Simulation summary

the study of a defect (r²SCAN, against HSE06's band edges) predicts that interstitial nickel in rhombohedral PtSi<sub>64</sub> (No. 166) has a defect's formation energy in mid-gap, under the growth that favours it of 1.29 eV and an interstitial's formation energy in mid-gap, from its element of 0.23 eV.

the study of a defect (r²SCAN, against HSE06's band edges) predicts that vanadium at the titanium position in perovskite calcium titanium oxide (No. 62) has a defect's formation energy in mid-gap, under the growth that favours it of -0.58 eV and a defect's formation energy in mid-gap on its cheapest site, under the growth that favours it of -0.58 eV.

the study of a defect (r²SCAN, against HSE06's band edges) gives interstitial silver in cubic Sm<sub>3</sub>Cu<sub>3</sub>Sb<sub>4</sub> (No. 220) a defect's formation energy in mid-gap, under the growth that favours it of 2.00 eV and an interstitial's formation energy in mid-gap, from its element of 2.00 eV.

the study of a defect (r²SCAN, against HSE06's band edges) gives antimony at the hafnium position in orthorhombic HfTaN<sub>3</sub> (No. 62) a defect's formation energy in mid-gap, under the growth that favours it of 4.36 eV and a defect's formation energy in mid-gap on its cheapest site, under the growth that favours it of 4.36 eV.

the study of a defect (r²SCAN+rVV10, against HSE06's band edges) predicts that copper at the zinc position in monoclinic Zn<sub>2</sub>Sn<sub>2</sub>Sb<sub>3</sub>As (No. 5) has a defect's formation energy in mid-gap, under the growth that favours it of 0.30 eV and a defect's formation energy in mid-gap on its cheapest site, under the growth that favours it of 0.30 eV.

the study of a defect (r²SCAN+rVV10, against HSE06's band edges) predicts that interstitial carbon in cubic In<sub>8</sub>SbAs<sub>7</sub> (No. 216) has a defect's formation energy in mid-gap, under the growth that favours it of 4.48 eV and an interstitial's formation energy in mid-gap, from its element of 4.48 eV.

the study of a defect (r²SCAN, against HSE06's band edges) predicts that iron at the silver position in triclinic Ag<sub>3</sub>Cu<sub>3</sub>P<sub>2</sub>S<sub>8</sub> (No. 1) has a defect's formation energy in mid-gap, under the growth that favours it of 0.95 eV.

the study of a defect (r²SCAN, against HSE06's band edges) predicts that sodium at the mercury position in tetragonal MgHg<sub>4</sub>Te<sub>5</sub> (No. 82) has a defect's formation energy in mid-gap, under the growth that favours it of 0.70 eV.

the study of a defect (r²SCAN+rVV10, against HSE06's band edges) predicts that N on Te's site in BiSb7Te12 (C2/m) has a defect's formation energy in mid-gap, under the growth that favours it of 2.61 eV.

the study of a defect (r²SCAN, against HSE06's band edges) gives interstitial Cu in Bi3Ga5O12 (Ia-3d) a defect's formation energy in mid-gap, under the growth that favours it of 2.86 eV and an interstitial's formation energy in mid-gap, from its element of 2.86 eV.

the study of a defect (r²SCAN+rVV10, against HSE06's band edges) predicts that nickel at the antimony position in orthorhombic Sb<sub>4</sub>Se<sub>3</sub>S<sub>3</sub> (No. 26) has a defect's formation energy in mid-gap, under the growth that favours it of 0.88 eV.

the study of a defect (r²SCAN, against HSE06's band edges) gives copper at the strontium position in monoclinic Sr<sub>2</sub>Ti<sub>3</sub>O<sub>8</sub> (No. 12) a defect's formation energy in mid-gap, under the growth that favours it of 0.71 eV.

the study of a defect (r²SCAN, against HSE06's band edges, with one trapped carrier's self-interaction removed) predicts that In on Ge's site in GaGeO3 (P-31m) has a defect's formation energy in mid-gap, under the growth that favours it of 2.01 eV.

the study of a defect (r²SCAN, against HSE06's band edges) gives thallium at the magnesium position in B1 magnesia a defect's formation energy in mid-gap, under the growth that favours it of 2.64 eV.

the study of a defect (r²SCAN, against HSE06's band edges) gives interstitial phosphorus in hexagonal cadmium(II) telluride (No. 186) a defect's formation energy in mid-gap, under the growth that favours it of 2.46 eV and an interstitial's formation energy in mid-gap, from its element of 2.46 eV.

the study of a defect (r²SCAN+rVV10, against HSE06's band edges, with one trapped carrier's self-interaction removed) predicts that phosphorus at the selenium position in rhombohedral Mg<sub>2</sub>TeSe (No. 160) has a defect's formation energy in mid-gap, under the growth that favours it of 0.71 eV.